Simulation summary

GdYO₂ (R3m, #160), (0001) plane strained biaxially by +1%; PBE; perpendicular strain ε⊥ along the (0001) normal: -0.637 %
Ge₂SbAsTe₅ (P3m1, #156), (0001) plane strained biaxially by +1.5%; rev-vdW-DF2; perpendicular strain ε⊥ along the (0001) normal: -1.567 %